Formula  Symmetry  Method  Magnetic moment [μB/atom]
tetragonal MoCs2OBr5  I4mm  r2SCAN  0.11